Calculated properties

hexagonal Pd2Si (P-62m), iron replacing silicon (FeSi), the lowest of the inequivalent sites, rich limits set by the pure elements or spontaneous vacancies, ignoring other compounds / DFT-r2SCAN (remark: not checked against measurements) / solution energy (Pd-rich, Fe from bulk Fe): -0.18 eV / solution energy (Si-rich, Fe from bulk Fe): 1.90 eV
clean Pt(111), band of the symmetric Pt-O stretch of O bonded to three Pt (mixed with the Pt-O stretch of O bonded to Pt and Ru; one mode per cell) at the reacting site after the step RuO4 → RuO3* + O*, 1.1 nm² cell / DFT-PBEsol (remark: not checked against measurements; the product may have lower forms) / infrared intensity (per cell, field normal to the surface): 1.9 km/mol
diffusion of the pair of substitutional Mg and a vacancy on Si sites along the (110) twin boundary in MnP-type NiSi / DFT-PBEsol (remark: not checked against measurements) / migration barrier (along [001]): 1.97 eV / migration barrier (along [1-10]): 1.97 eV / migration barrier in the easiest direction minus the bulk's: 0.57 eV / migration barrier in the easiest direction minus the bulk's, plus the segregation energy: -0.67 eV
cubic GaP (F-43m), P-site Si impurity at the Lomer edge dislocation with Ga core, Burgers vector 1/2⟨110⟩, line along ⟨110⟩, glide plane (001), core structure: 5/7 ring, one defect per 15.4 Å of line / dielectric-dependent r²SCAN hybrid on r²SCAN geometries (remark: the same calculation in r2SCAN missed its lab check in Si; includes the potential of a charged line, which depends on the cell; the crystal between the cell's cores is strongly sheared) / binding energy to the dislocation (positive if they attract, charge -1): 0.53 eV